[r²SCAN on r²SCAN+rVV10 geometries] bare Co(0001), surface Co atom (bonded to H and 9 Co, and to C of the adsorbate; level with the adsorbate-free surface's top heavy atom) beside intact adsorbed CoCp2, coverage 1.19 per nm² (remark: partly dissociated, with a bond stretched by over 18%; at best metastable, as a reacted form is lower): Bader charge of Co (ground state) = 0.05 e, Bader charge of Co (with the core hole, counting its charge) = -0.05 e, local spin moment of Co (ground state) = 1.77 μB, local spin moment of Co (with the core hole) = 0.48 μB